Computed values

1. Sr<sub>4</sub>Zn<sub>3</sub>Ge [Pmm2], neutral Zn<sub>i</sub>, 32-atom cell: r²SCAN+D3(BJ)-ATM electronic DOS in a window of about ±0.4 eV centered on the Fermi energy 0.650 states/eV per atom
2. SrAlSiH [P3m1]: r²SCAN+D3(BJ) heat of formation -0.54 eV per atom
3. VCr [Fd-3m], (111) surface plane, 10.0 Å film: MS-B86bl work function Φ 3.96 eV
4. Ca2Ag7Al3 [P2/m], neutral Ca-on-Ag antisite (site 2 of 5), 24-atom cell, from the pure elements: MS-B86bl (remark: doubtful: it includes the strain energy of another functional's geometry) formation energy 0.75 eV
5. ordered InGa<sub>0.5</sub>Al<sub>0.5</sub>S<sub>3</sub> [C2/c]: HSE06 hybrid DFT lattice parameter a 11.62 Å, unit cell dimension b 15.69 Å, lattice parameter c 6.006 Å, ρ 3.674 g/cm³, mean distance to the closest neighbouring atom 2.376 Å, cell angle beta (conventional cell) 121.1 degrees
6. Ba<sub>2</sub>Se<sub>3</sub> [P-1]: r2SCAN meta-GGA lattice parameter a 5.161 Å, unit cell dimension b 5.205 Å, lattice parameter c 6.725 Å, ρ 4.952 g/cm³, mean distance to the closest neighbouring atom 2.934 Å, shortest interatomic contact 2.725 Å
7. Mg<sub>3</sub>La<sub>2</sub>Pd<sub>2</sub> [C2/m], (100) surface plane, 9.6 Å film: mBEEF electronic DOS in a window of about ±0.2 eV centered on the Fermi energy 0.720 states/eV per atom
8. Y<sub>4</sub>ZnN<sub>3</sub> [P6<sub>3</sub>/mmc], neutral Y<sub>Zn</sub>, 48-atom cell: HSE06 hybrid DFT electronic DOS in a window of about ±0.4 eV centered on the Fermi energy 0.354 states/eV per atom
9. Zr [Fm-3m], neutral Zr interstitial, 27-atom cell: HISS electronic DOS in a window of about ±0.4 eV centered on the Fermi energy 1.121 states/eV per atom
10. germanium monoxide [Imm2], atomically thin sheet, 4 layers: r²SCAN+rVV10 average electron effective mass 0.65 m_0
11. Fe<sub>3</sub>Co<sub>2</sub>Ga [C2/m]: HSE06 hybrid DFT calculated band-gap energy 0.00 eV
12. CsRbAg<sub>2</sub>HfSe<sub>4</sub> [P2], Ta<sub>Hf</sub>, 1 in 4: DFT-LDA (remark: doubtful: the moment doesn't fit the electron count, so bands are partly filled on this k-mesh) total magnetization of the cell 0.740 μ_B, max. atomic spin moment m<sub>s</sub> 0.396 μ_B
13. K<sub>2</sub>MnHgCl<sub>6</sub> [P-1], (110) surface plane, 3.6 Å film: r²SCAN+rVV10 (remark: not the ground state) max. atomic spin moment m<sub>s</sub> 4.476 μ_B
14. InGa<sub>2</sub>Sb<sub>3</sub> [Cmc2<sub>1</sub>], (110) surface plane, 13.0 Å film: vdW-DF-cx E<sub>vac</sub> − E<sub>VBM</sub> 4.49 eV
15. TiCoSi [P-62m], Pt<sub>Si</sub> (next to 3 Co and 6 Ti), 1 in 9: DFT (PBEsol) (remark: doubtful: the average over energy may be far from the value at the Fermi level itself, and can even change the other way) electronic DOS in a window of about ±0.4 eV centered on the Fermi energy 0.756 states/eV per atom
16. ZrSe2I2 [C2/m], sheet, 3 layers: HSE06+D3 calculated E<sub>g</sub>^dir 2.080 eV